First-principles data

With r²SCAN+rVV10, we obtain for the reaction Si-C + H2O → Si-OH + H-C of one molecule with one Si-C bond in amorphous SiOCN network in which 11% of the atoms are hydrogen (simulation cell Si40O40N18C10H14) (at one 1.88 Å bond picked as typical, with the attacked Si bonded to 2 O, 1 N and 1 C, and the leaving C to 4 Si at angles of 105°, 111° and 122° to the bond) (remark: the glass is a bond-switching model; other bonds change too) a ZPVE contribution to the reaction energy ΔEr (w.r.t. the gas-phase reactant and guest-free glass) of 0.16 eV.
With a mean-field microkinetic model on RPBE//rev-vdW-DF2 (worse than guessing on published processes), we obtain for thermal-mode ALD of MoSi2, step 1 MoI4, step 2 SiCl4, step 3 H2, on the Si-terminated tetragonal MoSi2(112) growth surface (doses: 10 Pa for 2 s then 100 Pa for 10 s then 100 Pa for 10 s, with 5 s purges) (remark: this model missed its lab check; growth from the precursor alone may be false; unlimited, CVD-like growth from an endless supply of gas, off the film's composition) a net per-cycle Mo growth at 400 °C of 2.5 atoms/nm² and a net per-cycle Si growth at 400 °C of 0.00 atoms/nm².
With r2SCAN, we obtain for Ga hopping between interstitial positions in A-lanthanum oxide (path: the lowest for long-range travel within one plane, charge +1) (remark: a rival form or path lies close; not checked against measurements) an activation energy for migration under hydrostatic strain, volume change -1.5% of 1.845 eV, a migration energy at -1% strain under uniaxial stress along [100], most favorable orientation of 1.613 eV and a migration energy at +1% strain under uniaxial stress along [100], most favorable orientation of 1.620 eV.
With transition-state theory on rev-vdW-DF2//r²SCAN+rVV10, we obtain for the reaction N-H* + Ru(dmpd)2 → N-Ru(dmpd)* + Hdmpd (Ru(dmpd)2 = bis(2,4-dimethylpentadienyl)ruthenium) on amorphous Si3N4 with 4.3 NH2 and 4.3 NH per nm² (1.16 nm² cell, gas at 10 Pa) (remark: this method missed its lab check on sticking probabilities; its edge-sharing tetrahedra may be unusually reactive; one patch of a glass that a learned potential made; the slab has a lower form) a kB T² d ln k/dT for the reaction from the adsorbed state at 250 °C of 1.01 eV, a log k (base 10, k in s⁻¹) for the surface reaction from the adsorbed state at 250 °C of 2.0, a base-10 logarithm of the reverse rate coefficient in s⁻¹ at 250 °C of 9.0 and a log10 γ (γ = reaction probability per collision) at 250 °C of -10.3.
Calculations on a free pair of neutral nitrogen and hafnium atoms (lowest state found, referenced to the free atoms) with scalar-relativistic CCSD(T) (remark: not checked against measurements; lacks spin-orbit coupling, which matters here) yield an interatomic potential energy U(r) at r = 0.9 Å of 73.45 eV, an interatomic potential energy U(r) at r = 1 Å of 40.44 eV, an interatomic potential energy U(r) at r = 1.1 Å of 21.29 eV, an interatomic potential energy U(r) at r = 1.2 Å of 9.831 eV, an interatomic potential energy U(r) at r = 1.3 Å of 2.833 eV and an interatomic potential energy U(r) at r = 1.4 Å of -1.398 eV.
Calculations on CH3CH(CH3)NC(CH3)NC(CH3)CH3* + O* → CH3CH(CH3)NC(CH3)NC(CH2)CH3* + OH* on Cu(111) with rev-vdW-DF2 (remark: this method missed its lab check) yield an activation barrier with respect to the separately adsorbed reactants of 0.08 eV.
With scalar-relativistic r²SCAN, we obtain for a free pair of neutral phosphorus and rhenium atoms (most stable electronic state found within the spin-unrestricted approach) (remark: spin-contaminated, so the true ground state's may differ) a 2M_S at R = 1.4 Å of 0.00, a 2M_S at R = 1.5 Å of 0.00, a 2M_S at R = 1.6 Å of 0.00, a 2M_S at R = 1.8 Å of 0.00 and a 2M_S at R = 2 Å of 2.
With HSE06 on r²SCAN geometries, we obtain for an In atom (bonded to 5 O; 3.95 Å from the defect) at interstitial H (charge -1; as a hydroxyl; nearest metals Zn at 2.3 Å, Zn at 2.4 Å, In at 2.5 Å, Ga at 2.6 Å and Ga at 2.8 Å) in amorphous multicomponent oxide with In, Ga and Zn cations in a mole ratio of 1:1:2 (remark: such values missed their lab check, which had only other elements; a learned potential made the glass; it may ionize in a larger cell; metals trap two of the electrons, and in HSE06 such forms are almost never as stable as charge +1; the sign means little, as η is near 1) a C_Q (e²qQ/h) of ¹¹⁵In of -141 MHz.
With PBEsol, we obtain for F migration by the interstitial mechanism in α-Al2O3 (R-3c) (path: the lowest for long-range travel, charge -1) (remark: not checked against measurements) a barrier height for migration of 2.23 eV, an activation volume for migration (positive when the barrier increases with pressure) of 3.1 Å^3, a rate of change of the diffusion barrier with equibiaxial tensile strain in the (001) plane of -46 meV/%, a lower limit over orientations of the slope of hopping barrier versus tensile strain, uniaxial loading along [100] of -21 meV/% and an upper limit over orientations of the slope of hopping barrier versus tensile strain, uniaxial loading along [100] of -14 meV/%.
Calculations on Hf-alloyed anatase TiO2 with 1 Hf on the Ti sublattice per 8 formula units ((001) film at +2% biaxial strain, space group P2, the ideal anatase cell's axes a ≤ b) with LDA (remark: not checked against measurements; includes local shifts around the defects) yield an average polar displacement of Ti along a of 0.007 Å, an average polar displacement of Ti along b of 0.007 Å and an avg. Ti polar shift ∥ c of 0.000 Å.
Calculations on substitutional Mo at the Zr site 1.1 Å below the Si-terminated ZrSi2(021) surface (axes c < a < b) with rev-vdW-DF2 yield a vertical offset of Mo above the highest atoms of the clean substrate of -1.39 Å, a shift of Mo from its lattice site of 0.31 Å, a distance between Mo and the closest Si atom of 2.53 Å, a Bader effective charge of Mo of 0.28 e and a maximum host-atom displacement of 0.26 Å.
Calculations on SiClCH3* on Si-terminated C54-TiSi2(111) with rev-vdW-DF2 yield a net QTAIM charge on the adsorbate of -0.15 e, a ΔWF on adsorption, 1.36 nm² per adsorbate of 0.00 eV and a highest harmonic vibrational frequency of the adsorbate of 3033 cm^-1.
With HSE06, we obtain for H_i near the SiO2/Si0.75Ge0.25(001) interface, Si0.75Ge0.25 strained to Si (Si0.75Ge0.25, 3.9 Å from interface 2, bonding to Si: 2 at charge +1, 1 at charge -1) (remark: one site in one model) a net magnetic moment (spin only) in charge state -1 of 0.00 Bohr magnetons, a nearest-neighbor distance of the H atom, to Si, charge state -1 of 1.614 Å and a q_IAO(H), charge state -1 of -0.22 e.
With LAK on r²SCAN geometries, we obtain for an O atom (bonded to 2 Ga and 2 Zn at 1.88 to 2.24 Å) in amorphous multicomponent oxide with In, Ga and Zn cations in a mole ratio of 1:3:2 (melt-quench model no. 1, without defects) (remark: such values missed their lab check; a learned potential made the glass) a ¹⁷O quadrupolar coupling constant C_Q of 3.55 MHz.
With r²SCAN + Landauer transport, we obtain for a symmetric Σ5 [001] tilt grain boundary on the (310) plane of CsCl-type RuAl containing Si in place of Al (with 3.55 solute atoms per square nanometre) (remark: this method missed its lab check on pure metals' clean boundaries; may not be converged) a change in specific resistance relative to the clean grain boundary of 0.21 fΩ m², an areal resistance of 2.60 fΩ m², an electron reflection coefficient R (mean) of 77.3 % and a conductance per area from the Landauer formula of 0.2969 ×10¹⁵ S/m².
With RPBE//rev-vdW-DF2, we obtain for cleavage of bromine from surface-bound SiBr2I, with SiBrI and Br both staying adsorbed, on Mo5Si3(110) terminated by silicon (remark: the saddle has no imaginary mode on a rigid slab; the top lies below the separated reactants or products) an Ea from the adsorbed reactant of -0.14 eV.
With scalar-relativistic LDA, we obtain for a free pair of neutral lithium and cobalt atoms (head-on approach along the lowest potential curve found, at the stated c.m. energy) (remark: not checked against measurements) an apsis of the collision at 1 eV of 1.362 Å, an apsis of the collision at 3 eV of 1.212 Å, an apsis of the collision at 10 eV of 1.000 Å, an apsis of the collision at 30 eV of 0.810 Å, an apsis of the collision at 100 eV of 0.599 Å and an apsis of the collision at 300 eV of 0.4142 Å.
With r²SCAN+rVV10 on rescaled rev-vdW-DF2 geometries, we obtain for the Ag_Ru defect 2.2 Å beneath the CsCl-type RuSi(110) surface with mixed Ru/Si termination (remark: the same calculation in rev-vdW-DF2 missed its lab check on pure metals) a formation energy of substitutional Ag on the Ru site (referenced to the elemental solids) of 2.85 eV.
With r²SCAN-D4//ωB97X-D3(BJ), we obtain for the gas-phase dissociative electron attachment e⁻ + YCl2(NHMe) → YCl(NHMe)⁻ + Cl (remark: not checked against measurements) an Eth (thermochemical, 0 K) of 4.53 eV.
With ωB97M-V/SMD//B3LYP-D4 with 12 explicit outer waters, we obtain for the water-solvated [Mg(HO2)(OH)(H2O)4] complex (octahedral, singlet, ligand bound by 1 O, protonated at O; ligand, in any protonation state: peroxide) a total IAO charge of the explicit outer hydration shell of -0.08 e.
With LAK + a wind-force scattering model, we obtain for the jump of one solute Ag atom into a neighboring Al vacancy in Al (Fm-3m) (2.83 Å jump with fractional vector 0, 0.5, 0.5) (remark: the same calculation in r2SCAN missed its lab check) an electron-wind coefficient K = Z*_wind ρ for current along the jump (negative for a push along the electron flow) of -77 μΩ-cm.
Calculations on an O atom (bonded to 2 Ga and 1 Zn; 3.75 Å from the defect) at an O vacancy (charge 0; the missing O was bonded to 1 Ga and 2 Zn; nearest metals Ga at 1.5 Å, Zn at 1.6 Å, Zn at 2.0 Å, Ga at 3.1 Å and Zn at 3.6 Å) in a-GaZnO (Ga:Zn = 1:2) with LAK on r²SCAN geometries (remark: such values missed their lab check; a learned potential made the glass) yield a ¹⁷O quadrupolar coupling constant C_Q of 5.24 MHz.
Calculations on an O atom (bonded to 4 In; 2.41 Å from the defect) at an O vacancy (charge +2; the missing O was bonded to 3 In and 1 Zn; nearest metals In at 2.2 Å, In at 2.2 Å, In at 2.4 Å, Zn at 2.9 Å and In at 3.6 Å) in amorphous In-Ga-Zn oxide (In:Ga:Zn = 2:1:1) with HSE06 on r²SCAN geometries (remark: such values missed their lab check; a learned potential made the glass; includes a lasting rearrangement of the glass) yield a ¹⁷O quadrupolar coupling constant C_Q of 4.05 MHz.
With optB88-vdW//rev-vdW-DF2, we obtain for AlI3 surface species on an Al3Ta(110) slab with aluminum termination (remark: the same calculation in rev-vdW-DF2 missed its lab check on binding energies) a free energy of adsorption with harmonic vibrational contributions at 200 °C and 10 Pa of -1.26 eV, a free energy of adsorption with harmonic vibrational contributions at 300 °C and 10 Pa of -0.99 eV and a free energy of adsorption with harmonic vibrational contributions at 400 °C and 10 Pa of -0.73 eV.
Calculations on the La_Hf substitution in the W(110)/amorphous HfO2/W(110) sandwich containing 6.2 extra O per nm² (in a-HfO2, 9.1 Å from the outermost atomic plane of the electrode at interface 2, coordinated by 7 O, 8.8×10¹³ cm⁻²) with r2SCAN (remark: one site in one model) yield a charge state at the electrode Fermi level of -1 e, a number of electrons the electrode gains from the defect, from Bader analysis of -0.37, a Bader charge on La of 2.15 e and a shortest interatomic distance from the La atom to a bonded neighbor, O of 2.28 Å.
With optB88-vdW//r²SCAN+rVV10, we obtain for the reaction Mo(NtBu)2(NMe2)2 → Mo(NtBu)2(NMe2)* + NMe2* (Mo(NtBu)2(NMe2)2 = bis(tert-butylimido)bis(dimethylamido)molybdenum) at a full inhibitor layer of trimethoxy(propyl)silane (bound by Si(nPr)(OMe)3 → SiC5H13O2* + CH3O*; 1.7 per nm²) on bare TiN(100) slab (simulation cell cross-section 1.78 nm²) (remark: not checked against measurements; its electronic state is in doubt) an ETS − E(separated reactants) of 1.26 eV, a transition-state energy relative to the adsorbed state of 2.22 eV and an inhibitor-induced shift in transition-state energy (inhibited minus uninhibited surface, each at its best site) of 3.89 eV.
Calculations on the reaction Cl* + H* → HCl(g) (recombinative desorption) at neighbouring atoms of two dimers in one row (Si-Cl and Si-H) on otherwise H-covered Si(001)-2×1, calculated in a cell of four dimers (periodic surface cell, 1.18 nm²) with HSE06-D3(BJ)//r²SCAN+rVV10 with a ωB97M-V cluster correction (remark: r2SCAN+rVV10 missed its lab check on barriers; a lower path may exist; the saddle may be that of another motion) yield an E_act of 3.19 eV and an Ea,rev (from adsorbed products) of 0.02 eV.
Calculations on a Zn atom (bonded to 5 O; 4.00 Å from the defect) at interstitial H (charge -1; as H on metal; nearest metals In at 2.0 Å, In at 2.0 Å, Zn at 2.4 Å, Zn at 2.9 Å and In at 3.1 Å) in a-InGaZnO4 at a low density of 5.53 g/cm³ with LAK on r²SCAN geometries (remark: such values missed their lab check; a learned potential made the glass; usually not the lowest form at this charge) yield a nuclear quadrupole coupling constant C_Q of ⁶⁷Zn of -16.9 MHz.
Calculations on an O vacancy with 2 N replacing 2 neighboring O near the a-SiO2/a-InGaZnO4 interface (model 2) (0.4 Å into the a-SiO2 from interface 1) with r2SCAN (remark: one site in one model; one charge is only metastable; includes a wider rearrangement of the stack; the same calculation in HSE06 missed its lab check) yield an ε(0/-1) − E_VBM, a-InGaZnO4 of 3.79 eV and an ε(0/-2) − E_VBM, a-InGaZnO4 of 2.87 eV.
Calculations on the reaction O-WF5* + NH3 → O-WF4(NH2)* + HF (co-reactant's ligand exchange; following O-H* + WF6 → O-WF5* + HF; the grafted W is bonded to one O of the surface) on α-cristobalite SiO2(101) with single silanols (one OH per surface Si) at 4.9 per nm² (periodic surface cell, 1.63 nm²) with r²SCAN+rVV10 (remark: this method missed its lab check on barriers; a higher saddle may lie on the way; a lower path may exist; other bonds change too) yield an overall reaction barrier, maximum energy rise from any state to a subsequent state, including product desorption of 1.36 eV.
Calculations on cyclo[C(CHCH)CHCHCHCH]* + * → cyclo[C(CCH)CHCHCHCH]* + H* on CoAl(110) (Al/Co-terminated) with harmonic transition-state theory on r²SCAN+rVV10//rev-vdW-DF2 (remark: the same calculation in rev-vdW-DF2 missed its lab check on barriers; the slab's lower magnetic state isn't used) yield a decadic logarithm of the forward rate coefficient in s⁻¹ at 200 °C of 8.1, a decadic logarithm of the forward rate coefficient in s⁻¹ at 300 °C of 9.0, a decadic logarithm of the forward rate coefficient in s⁻¹ at 400 °C of 9.6 and a log10 of the reverse rate constant in s⁻¹ at 300 °C, per site at unit coverages of 2.5.
Calculations on one impact of a neutral 35 eV Ar atom on bare W(110) (incident along the normal, aimed at a point 0.1 Å from the highest W atom, on a line that passes 0.10 Å from W at the top and 1.48 Å from W 2.1 Å below the top, slab at 0 K) with RPBE molecular dynamics (remark: not checked against measurements; one trajectory, not a mean) yield a depth of the lowest point of the Ar trajectory below the topmost target atom (negative above it) of -1.36 Å and a greatest recoil energy of any of the slab's atoms of 16.52 eV.